r²SCAN+rVV10 run on clean wz-ZnO(10-10) surface, surface Zn atom (bonded to 3 O, and to Cl of the adsorbate; 0.1 Å above the adsorbate-free surface's top heavy atom; one of 3 alike) beside the adsorbed product of the step TiCl3* → TiCl2* + Cl* (earlier: TiCl4 dissociates at its bond to Cl), coverage 0.75 per nm² (remark: the product may have lower forms) finished: shortest bond length Zn-O = 1.87 Å, longest bond length Zn-O = 2.12 Å, bond length Zn-Cl (to the adsorbate) = 2.34 Å